Calculated properties

Within PET-MAD-S 1.6+D3(BJ) (machine-learned potential), a neutral Se vacancy (5-fold site) in Hf2Se3 (P21/m) (30-atom cell, Se-rich) is found to have an energy of formation of 4.99 eV. Within HSE06 hybrid DFT, a neutral La vacancy (site 1 of 2) in La6CO5 (C2/m) (36-atom cell, from the pure elements) (remark: doubtful: it includes the strain energy of another functional's geometry) is found to have an energy of formation of 2.28 eV. Within r2SCAN+SOC, a neutral Cu antisite on the Al site in Y₂Cu₇Al (#115) (supercell size: 40 atoms, reference: pure elements) (remark: doubtful: it includes the strain energy of another functional's geometry) is found to have an energy of formation of 0.89 eV. A neutral Ta antisite on the Zr site in Zr₄TaN₄ (#87) (supercell size: 36 atoms, reference: pure elements) was studied in MACE-MPA-0 (machine-learned potential), where its energy of formation equals 1.17 eV. A neutral Ca interstitial in Ca2Au4InAl3 (P-4m2) (30-atom cell, from the pure elements) was studied in r2SCAN+SOC (remark: doubtful: it includes the strain energy of another functional's geometry), where its energy of formation equals 2.06 eV. A neutral C vacancy in Zr3CN (R3m) (35-atom cell, from the pure elements) was studied in HSE06 hybrid DFT (remark: doubtful: it includes the strain energy of another functional's geometry), where its energy of formation equals 2.54 eV. A neutral Se-site vacancy in Cs₂Mn₃Se₄ (#72) (supercell size: 36 atoms, reference: pure elements) was studied in HSE06 hybrid DFT (remark: not the ground state; doubtful: it includes the strain energy of another functional's geometry), where its energy of formation equals 3.80 eV. A neutral In-site vacancy (site 4 of 4) in In₄GaAl₃N₈ (#6) (supercell size: 32 atoms, reference: pure elements) was studied in DFT (PBEsol), where its energy of formation equals 6.26 eV. A neutral As-site vacancy (site 2 of 7) in In₇AlPAs₇ (#25) (supercell size: 32 atoms, reference: pure elements) was studied in MACE-MPA-0 (machine-learned potential), where its energy of formation equals 1.91 eV. Within DFT (PBEsol), a neutral Ag-site vacancy in Au₂Ag (#141) (24-atom supercell, Au-rich conditions) is found to have an energy of formation of 0.68 eV. A neutral Ga-site vacancy (site 3 of 8) in Ga₈TeSe₅S₂ (#1) (supercell size: 32 atoms, reference: pure elements) was studied in DFT-LDA (remark: doubtful: it includes the strain energy of another functional's geometry), where its energy of formation equals 2.31 eV. Neutral interstitial H in Cu₆InSi (#25) (supercell size: 32 atoms, reference: pure elements) was studied in HSE06 hybrid DFT (remark: doubtful: it includes the strain energy of another functional's geometry), where its energy of formation equals 0.84 eV.